Computed values

According to DFT-r2SCAN, HfNi6Al (space group P-6m2) has a density of states within about 0.2 eV of the Fermi level of 0.932 states/eV per atom.
At the DFT-PBEsol level, RbAu3S2 (space group #164) (remark: without LO-TO splitting) shows a highest zone-center phonon of 343 cm-1.
According to DFT-r2SCAN, MoAlSi (space group #43) (lattice parameters set to TaAlSi values) has a theoretical band gap of 0.00 eV.
At the DFT-PBEsol level, rock-salt CdS (space group Fm-3m) (-0.5% uniaxial strain along [110]) shows an energy relative to the unstrained cell of 0.159 meV/atom and a uniaxial stress, positive in tension of -0.484 GPa.